DFT results

Within PBE0-D3(BJ)//ωB97X-D3(BJ), the gas-phase DEA channel Al(NH3) + e⁻ → Al⁻ + NH3 (remark: not checked against measurements; a structure keeps a stray imaginary mode) is found to have a 0 K thermochemical limit for the reaction of 0.07 eV.
Within B2GP-PLYP-D3(BJ)//ωB97X-D3(BJ), the gas-phase dissociative ionization e⁻ + Al(MeCp) → Al + MeCp⁺ + 2 e⁻ (remark: not checked against measurements; a ground state's spin is unsure) is found to have a 0 K thermochemical limit for the reaction of 11.80 eV.
the gas-phase dissociative electron attachment e⁻ + SbEt3 → SbEt2 + C2H5⁻ was studied in B2GP-PLYP-D3(BJ)//ωB97X-D3(BJ) (remark: not checked against measurements), where its 0 K thermochemical limit for the reaction equals 2.67 eV.
Within B2GP-PLYP-D3(BJ)//ωB97X-D3(BJ), the gas-phase dissociative ionization e⁻ + Hf(NH2)(NMe2)2 → Hf(NH2)(NMe2)⁺ + NMe2 + 2 e⁻ (remark: not checked against measurements) is found to have a 0 K thermochemical limit for the reaction of 9.80 eV.
Within B2GP-PLYP-D3(BJ)//ωB97X-D3(BJ), the gas-phase dissociative electron attachment e⁻ + MoCl5(AsH3) → MoCl4(AsH3) + Cl⁻ (remark: not checked against measurements) is found to have a 0 K thermochemical limit for the reaction of -1.52 eV.
the gas-phase ion-pair formation e⁻ + GaH3(NCMe) → GaH2(NCMe)⁺ + H⁻ + e⁻ (NCMe: acetonitrile) was studied in PBE0-D3(BJ)//ωB97X-D3(BJ) (remark: not checked against measurements), where its 0 K thermochemical limit for the reaction equals 8.10 eV.
Within B2GP-PLYP-D3(BJ)//ωB97X-D3(BJ), Ni(CO)2⁻ formation from gaseous Ni(CO)2(NH3) by electron-induced dipolar dissociation with loss of NH3⁺ (remark: not checked against measurements; the double hybrid and the other functionals disagree; spin-contaminated) is found to have a 0 K thermochemical limit for the reaction of 12.57 eV.
the gas-phase dissociative ionization e⁻ + RhCp(C2Me2)(CO) → Rh(C2Me2)(CO)⁺ + Cp + 2 e⁻ (C2Me2: 2-butyne) was studied in r2SCAN-D4//ωB97X-D3(BJ) (remark: not checked against measurements), where its 0 K thermochemical limit for the reaction equals 10.11 eV.
Within B2GP-PLYP-D3(BJ)//ωB97X-D3(BJ), the gas-phase dissociative ionization e⁻ + SiEt(OMe)3 → SiEt(OMe)2 + OCH3⁺ (rearranged) + 2 e⁻ (remark: not checked against measurements) is found to have a 0 K thermochemical limit for the reaction of 12.40 eV.
Within PBE0-D3(BJ)//ωB97X-D3(BJ), the gas-phase dissociative electron attachment e⁻ + SiCl2(OMe2) → SiCl(OMe2) + Cl⁻ (remark: not checked against measurements) is found to have a 0 K thermochemical limit for the reaction of 0.84 eV.
the gas-phase dissociative ionization e⁻ + HfCl3(OPh) → HfCl3⁺ + OPh + 2 e⁻ was studied in ωB97M-V//ωB97X-D3(BJ) (remark: not checked against measurements), where its 0 K thermochemical limit for the reaction equals 12.37 eV.
the gas-phase dissociative ionization e⁻ + AlCl(OiPr) → AlCl⁺ + OiPr + 2 e⁻ was studied in B2GP-PLYP-D3(BJ)//ωB97X-D3(BJ) (remark: not checked against measurements), where its 0 K thermochemical limit for the reaction equals 12.09 eV.